Mg<sub>3</sub>CaO<sub>4</sub> (space group Cmmm); r2SCAN meta-GGA; rms displacement along one axis at 0 K (Ca): 0.041 Å; rms displacement along one axis at 0 K (Mg): 0.050 Å; rms displacement along one axis at 0 K (O): 0.054 Å
α-silver aluminium oxide; r2SCAN meta-GGA; rms displacement along one axis at 0 K (Ag): 0.037 Å; rms displacement along one axis at 0 K (Al): 0.042 Å; rms displacement along one axis at 0 K (O): 0.049 Å
PdEu<sub>2</sub>Si<sub>3</sub> (space group P6/mmm); r2SCAN meta-GGA; rms displacement along one axis at 0 K (Eu): 0.036 Å; rms displacement along one axis at 0 K (Pd): 0.038 Å; rms displacement along one axis at 0 K (Si): 0.052 Å
Y3Ni4B4C3 (space group I4/mmm); r2SCAN meta-GGA; rms displacement along one axis at 0 K (Y): 0.035 Å; rms displacement along one axis at 0 K (Ni): 0.038 Å; rms displacement along one axis at 0 K (B): 0.059 Å; rms displacement along one axis at 0 K (C): 0.055 Å
Ba₂MnHfSe₅ (space group No. 36); r²SCAN+rVV10; rms displacement along one axis at 0 K (Ba): 0.041 Å; rms displacement along one axis at 0 K (Mn): 0.051 Å; rms displacement along one axis at 0 K (Hf): 0.036 Å; rms displacement along one axis at 0 K (Se): 0.044 Å
AgLaSrS<sub>3</sub> (space group Pnma); r²SCAN+rVV10; rms displacement along one axis at 0 K (Ag): 0.045 Å; rms displacement along one axis at 0 K (Sr): 0.046 Å; rms displacement along one axis at 0 K (La): 0.037 Å; rms displacement along one axis at 0 K (S): 0.053 Å
Dy<sub>2</sub>EuS<sub>4</sub> (space group Pnma); r2SCAN meta-GGA; rms displacement along one axis at 0 K (Eu): 0.039 Å; rms displacement along one axis at 0 K (Dy): 0.035 Å; rms displacement along one axis at 0 K (S): 0.052 Å
MnCaGe<sub>2</sub>O<sub>6</sub> (space group C2/c); r²SCAN+U; rms displacement along one axis at 0 K (Ca): 0.049 Å; rms displacement along one axis at 0 K (Mn): 0.043 Å; rms displacement along one axis at 0 K (Ge): 0.036 Å; rms displacement along one axis at 0 K (O): 0.058 Å
TeO3 (space group Pnna); r2SCAN meta-GGA; rms displacement along one axis at 0 K (Te): 0.030 Å; rms displacement along one axis at 0 K (O): 0.055 Å
Ba3ZrSn2O9 (space group P-3m1); r2SCAN meta-GGA; rms displacement along one axis at 0 K (Ba): 0.035 Å; rms displacement along one axis at 0 K (Zr): 0.031 Å; rms displacement along one axis at 0 K (Sn): 0.028 Å; rms displacement along one axis at 0 K (O): 0.060 Å
AgGdBaS<sub>3</sub> (space group Cmcm); r²SCAN+rVV10; rms displacement along one axis at 0 K (Ag): 0.045 Å; rms displacement along one axis at 0 K (Ba): 0.042 Å; rms displacement along one axis at 0 K (Gd): 0.035 Å; rms displacement along one axis at 0 K (S): 0.052 Å
BiYO<sub>4</sub> (space group C2/c); r2SCAN meta-GGA; rms displacement along one axis at 0 K (Y): 0.035 Å; rms displacement along one axis at 0 K (Bi): 0.028 Å; rms displacement along one axis at 0 K (O): 0.057 Å
KAuSe2 (space group P4/mbm); r²SCAN+rVV10; rms displacement along one axis at 0 K (K): 0.066 Å; rms displacement along one axis at 0 K (Au): 0.036 Å; rms displacement along one axis at 0 K (Se): 0.045 Å
Al<sub>2</sub>Ga<sub>4</sub>O<sub>9</sub> (space group P-3c1); r2SCAN meta-GGA; rms displacement along one axis at 0 K (Ga): 0.035 Å; rms displacement along one axis at 0 K (Al): 0.042 Å; rms displacement along one axis at 0 K (O): 0.049 Å
SrVSi2O6 (space group C2/c); r²SCAN+U; rms displacement along one axis at 0 K (Sr): 0.040 Å; rms displacement along one axis at 0 K (V): 0.039 Å; rms displacement along one axis at 0 K (Si): 0.040 Å; rms displacement along one axis at 0 K (O): 0.055 Å
BaI<sub>2</sub>·2H<sub>2</sub>O (space group C2/c); r2SCAN meta-GGA; rms displacement along one axis at 0 K (Ba): 0.046 Å; rms displacement along one axis at 0 K (O): 0.077 Å; rms displacement along one axis at 0 K (H): 0.156 Å; rms displacement along one axis at 0 K (I): 0.049 Å